DFT results

- a 6-layer stack of WS2 in AbA BcB CaC BcB CaC BcB stacking, sites lettered from the bottom, anions in capitals: r2SCAN+rVV10 (remark: not checked against measurements) layer 6 character of the valence-band maximum (bottom layer = 1) 4 %, conduction band minimum at 0.53 of the way along Γ–K relative to the top vacuum level -4.052 eV, CBM weight on layer 1 from the bottom 13 %, CBM weight on layer 2 from the bottom 23 %, CBM weight on layer 3 from the bottom 22 %, CBM weight on layer 4 from the bottom 26 %